DFT results

formula, case, method, remark, net magnetic moment per dopant [Bohr magnetons], spin magnetic moment at the Ge site [Bohr magnetons], spin moment on the atoms adjacent to Ge [Bohr magnetons]
cubic BN (F-43m) doped with Ge on 6.25% of the N sites (5.3×10²¹ cm⁻³), "regular array of uncharged dopant atoms, r2SCAN-optimized cell of the undoped host, site point group -43m, spin-orbit effects omitted", LAK on r²SCAN geometries, "not checked against measurements; another form is close in energy, and other methods may prefer it; its carriers are neither clearly free nor bound", 1, 0.33, 0.24